W2MoS4Se2 (Cm), sheet, 2 layers / optB86b-vdW (remark: doubtful) / electron affinity 4.04 eV
(11-20) PbCdTe2 surface (R-3m, rhombohedral), 4.4 Å film / WC / electron affinity 3.88 eV
(010) TaNSe surface (P2_1/c, monoclinic), 11.5 Å film / GGA-PBEsol / electron affinity 5.86 eV
(110) GaAs surface, 18.4 Å film / HSE06@PBE / electron affinity 3.78 eV; vs experiment: electron affinity = 4.07 eV (single crystal, (110) face, photoelectric threshold minus gap)
open-framework Si (Si24) (Cmcm), (001) surface, 6.3 Å film, hydrogen-capped / GGA-PBEsol / electron affinity 3.86 eV
CsI3 (Pnma), (010) surface, 6.8 Å film / GGA-PBEsol / electron affinity 3.81 eV
(11-20) AuSbTe2 surface (R3m, rhombohedral), 4.1 Å film / GGA-PBE / electron affinity 3.87 eV
(11-20) Mg2PCl surface (P3m1, trigonal), 11.9 Å film / TPSS / electron affinity 3.25 eV
stolzite (PbWO4), (001) facet, 12.2 Å film / GGA-PBE / electron affinity 4.06 eV
ZrTiO4 (C2/m), (110) surface, 11.0 Å film / r2SCAN+D3(BJ) / electron affinity 3.64 eV
BiSb3Te6 (Pm, monoclinic), 2D sheet, 2 layers / HSE06+D3(BJ) / electron affinity 4.25 eV
(001) TiO2-II surface (Pbcn, orthorhombic), 9.8 Å film / GGA-PBEsol / electron affinity 4.48 eV; vs experiment: TiO2 (rutile, P42/mnm): electron affinity = 4 eV (single crystal, derived from Au barrier height, assuming effective mass 9 m0, Au Schottky barrier)
(11-20) B2NP surface (R3m, rhombohedral), 7.2 Å film / GGA-PBE / electron affinity 4.83 eV
ordered In0.5Ga0.5S (R3m, rhombohedral), 2D sheet, 4 layers / PBE+D3(BJ) (remark: doubtful) / electron affinity 4.25 eV
Janus SnSSe, 2D sheet, 3 layers / PBE+D3 (remark: doubtful) / electron affinity 5.80 eV
GeSb2Se2Te2 (R3m, rhombohedral), 2D sheet, 2 layers / LAK (remark: doubtful) / electron affinity 5.48 eV